DFT results

We ran HSE06 hybrid DFT on Ni6Ge2Si (P-62m, No. 189) (remark: doubtful: it includes the strain energy of another functional's geometry) and found that its E_f is -0.44 eV/atom.

We ran PET-OMAD-S (machine-learned potential) on Li2BeS2 (Ibam, No. 72) and found that its Debye temperature ΘD from the average sound velocity is 484.0 K.

We ran r2SCAN meta-GGA on InB4PSbAs3 (P1, No. 1) and found that its D_calc is 5.434 g cm⁻³, its average nearest-neighbor distance ⟨dNN⟩ is 2.126 Å, its a is 5.098 Å, its unit-cell edge length b is 6.170 Å, its lattice parameter c is 6.229 Å and its mean interatomic distance between antimony and its 3 nearest neighbouring atoms is 2.286 Å.

We ran PET-OMAD-S+D3(BJ) (machine-learned potential) on Al4SbP3 (P21, No. 4) and found that its E_f is -0.27 eV/atom.